At the r2SCAN level, Sc2Zn5Al (space group Amm2) shows a 400–700 nm absorption cross section per volume of a sphere in water in the small-particle limit of 17 μm²/μm³ and a 700–1350 nm absorption cross section per volume of a sphere in water in the small-particle limit of 4.7 μm²/μm³.
According to r²SCAN+rVV10, Ta2PdSe4S2 (space group C2/m) has a 400–700 nm absorption cross section per volume of a sphere in water in the small-particle limit of 8.2 μm²/μm³ and a 700–1350 nm absorption cross section per volume of a sphere in water in the small-particle limit of 3.8 μm²/μm³.
According to r2SCAN, Sc2Pd9Sb (space group P4/mmm) has a 400–700 nm absorption cross section per volume of a sphere in water in the small-particle limit of 11 μm²/μm³ and a 700–1350 nm absorption cross section per volume of a sphere in water in the small-particle limit of 4.4 μm²/μm³.
At the r2SCAN level, Yb2O2Se (space group P-3m1) shows a 400–700 nm absorption cross section per volume of a sphere in water in the small-particle limit of 3.5 μm²/μm³ and a 700–1350 nm absorption cross section per volume of a sphere in water in the small-particle limit of 12 μm²/μm³.
According to r2SCAN, Ni3RuSi4 (space group Pm) has a 400–700 nm absorption cross section per volume of a sphere in water in the small-particle limit of 12 μm²/μm³ and a 700–1350 nm absorption cross section per volume of a sphere in water in the small-particle limit of 5.1 μm²/μm³.
At the r²SCAN+rVV10 level, Y3P2Te (space group P63/mmc) shows a 400–700 nm absorption cross section per volume of a sphere in water in the small-particle limit of 11 μm²/μm³ and a 700–1350 nm absorption cross section per volume of a sphere in water in the small-particle limit of 10 μm²/μm³.
At the r2SCAN level, Ca2Ag2Al (space group C2/m) shows a 400–700 nm absorption cross section per volume of a sphere in water in the small-particle limit of 31 μm²/μm³ and a 700–1350 nm absorption cross section per volume of a sphere in water in the small-particle limit of 4.7 μm²/μm³.
At the r2SCAN level, CuZn4Ga (space group I4/mcm) shows a 400–700 nm absorption cross section per volume of a sphere in water in the small-particle limit of 8.0 μm²/μm³ and a 700–1350 nm absorption cross section per volume of a sphere in water in the small-particle limit of 2.5 μm²/μm³.
At the r2SCAN level, La2Cu2Al3 (space group C2/m) shows a 400–700 nm absorption cross section per volume of a sphere in water in the small-particle limit of 15 μm²/μm³ and a 700–1350 nm absorption cross section per volume of a sphere in water in the small-particle limit of 5.3 μm²/μm³.
According to r2SCAN, NbCoSi (space group P4/nmm) has a 400–700 nm absorption cross section per volume of a sphere in water in the small-particle limit of 13 μm²/μm³ and a 700–1350 nm absorption cross section per volume of a sphere in water in the small-particle limit of 3.8 μm²/μm³.
According to r2SCAN, Rh4Sn3As (space group Pm) has a 400–700 nm absorption cross section per volume of a sphere in water in the small-particle limit of 14 μm²/μm³ and a 700–1350 nm absorption cross section per volume of a sphere in water in the small-particle limit of 4.3 μm²/μm³.
According to r2SCAN, Sc2Ni (space group P-62m) has a 400–700 nm absorption cross section per volume of a sphere in water in the small-particle limit of 13 μm²/μm³ and a 700–1350 nm absorption cross section per volume of a sphere in water in the small-particle limit of 6.7 μm²/μm³.
At the r2SCAN level, YFe2Al2B (space group P4/mmm) shows a 400–700 nm absorption cross section per volume of a sphere in water in the small-particle limit of 18 μm²/μm³ and a 700–1350 nm absorption cross section per volume of a sphere in water in the small-particle limit of 7.3 μm²/μm³.
At the r2SCAN level, NiRu2Pt2 (space group I4/mmm) shows a 400–700 nm absorption cross section per volume of a sphere in water in the small-particle limit of 7.3 μm²/μm³ and a 700–1350 nm absorption cross section per volume of a sphere in water in the small-particle limit of 2.1 μm²/μm³.
According to r2SCAN, MgAgGa2 (space group P4/mmm) has a 400–700 nm absorption cross section per volume of a sphere in water in the small-particle limit of 7.4 μm²/μm³ and a 700–1350 nm absorption cross section per volume of a sphere in water in the small-particle limit of 2.7 μm²/μm³.
At the r2SCAN level, Sc5Bi (space group Cmmm) shows a 400–700 nm absorption cross section per volume of a sphere in water in the small-particle limit of 17 μm²/μm³ and a 700–1350 nm absorption cross section per volume of a sphere in water in the small-particle limit of 7.2 μm²/μm³.